hexagonal gold rhodium oxide (AuRhO2) in P63/mmc by HSE06 -> lattice constant a 3.094 Å, lattice constant c 12.14 Å, density 10.95 g/cm³, mean distance to the nearest neighbour 2.042 Å, shortest distance between two atoms 2.038 Å
tetragonal intermetallic IrPt4Pd3 in I4/mmm by HSE06 -> density of states within about 0.2 eV of the Fermi level 1.061 states/eV per atom
tetragonal intermetallic TaWRu6 in P4/mmm, neutral missing tantalum atom (v_{Ta}), 32-atom simulation cell, with respect to the elemental phases by SG4 (remark: doubtful: it includes the strain energy of another functional's geometry) -> formation energy 5.2 eV
tetragonal intermetallic TaFe2Al in P4/mmm, neutral missing iron atom (v_{Fe}), 32-atom simulation cell, with respect to the elemental phases by r²SCAN+rVV10 -> formation energy 1.4 eV
monoclinic strontium iron niobium oxide (Sr2FeNbO6) in P21/c by r2SCAN (remark: not the ground state) -> largest spin moment on one atom 4.068 μB
zircon-type ScVO4, lanthanum incorporated on the vanadium sublattice (La_{V}), 12.5% La substitution by PBEsol (remark: doubtful: the cell isn't fully relaxed) -> net spin moment of the cell 0.000 μB, largest spin moment on one atom 0.000 μB
tetragonal zirconium rhodium germanide (Zr4RhGe) in I422, yttrium incorporated on the zirconium sublattice (Y_{Zr}), on 1 of 16 sublattice sites by HSE06 -> substitution energy 0.4 eV
(100)-oriented tetragonal intermetallic Ir8Rh surface in I4/mmm, thickness t = 12.2 Å by HISS -> density of states within about 0.2 eV of the Fermi level 0.749 states/eV per atom